aminated m-HfO2(001) carrying 3.8 μ2-NH2 and 3.8 μ2-OH per nm², band of the antisymmetric N-H stretch of weakly hydrogen-bonded NH2 bonded to two Hf (one mode per cell) at the reacting site after the step N-H* + MoO2Cl2 → N-MoO2Cl* + HCl, cell area 1.1 nm²
functional: rev-vdW-DF2
remark: the product may have lower forms
mean bond length ⟨r⟩ of the stretching bonds: 1.026 angstrom